Simulation summary

r2SCAN run on F3 H5 Lu8 O8 in R3m, no. 160 finished: formation energy from the elements = -3.1 eV/atom